DFT results

Na6Cu3Ti2GeO12 (P-1) was studied in r2SCAN+U, where its formation energy equals -2.00 eV per atom. Within B3LYP, Ti9Sn4O26 (C2/m) is found to have a formation energy of -2.77 eV per atom.